Computed values

Crystal; Space group; Method; Remark; Enthalpy of mixing ΔH_mix from the P21/m end members KH2N and NaH2N [meV/atom]
ordered K0.5Na0.5H2N; Pm, monoclinic; r2SCAN+D4; doubtful: the cell and its end members may not have kept one structure; 26.81